Compound & Symmetry & System & Theory & Remark & Result \\
\hline
orthorhombic TiCoPtCu & #47 & Mn dopant on a Cu site, 1/8 substitution & GGA-PBEsol & - & density of states within about 0.4 eV of the Fermi level 0.485 states/eV per atom; spin polarisation near the Fermi level -28.10 %; net spin moment of the cell 2.808 μB; largest spin moment on one atom 2.091 μB \\
tetragonal ScRuNiSi$_2$ & #119 & neutral Ru vacancy defect, 25 atoms per supercell & HSE & - & density of states within about 0.4 eV of the Fermi level 0.328 states/eV per atom \\
orthorhombic Ta$_2$Au & #69 & Zr dopant on a Ta site, 12.5% Zr doping & r²SCAN & - & density of states within about 0.4 eV of the Fermi level 0.713 states/eV per atom \\
tetragonal ScRu$_2$P$_2$ & #139 & - & GGA-PBEsol & - & density of states within about 0.4 eV of the Fermi level 0.390 states/eV per atom \\
tetragonal Pd$_9$Mn$_2$Y & P4/mmm & palladium-site lithium (site 2 of 4), substituted fraction x = 1/18 & r²SCAN & not the ground state & density of states within about 0.4 eV of the Fermi level 0.591 states/eV per atom; spin polarisation near the Fermi level -7.13 %; net spin moment of the cell 18.2 μB; largest spin moment on one atom 4.271 μB \\
orthorhombic Sc$_5$Co$_2$Ag & #69 & neutral antisite Sc on the Co sublattice, 32 atoms per supercell & r²SCAN & - & density of states within about 0.4 eV of the Fermi level 1.024 states/eV per atom \\
tetragonal Pd$_5$HgAs & #123 & neutral B interstitial defect, 28 atoms per supercell & TM & - & density of states within about 0.4 eV of the Fermi level 0.285 states/eV per atom \\
hexagonal TiO & #189 & Ca dopant on a Ti site (6-fold site), 1/18 substitution & HSE & - & density of states within about 0.4 eV of the Fermi level 0.136 states/eV per atom \\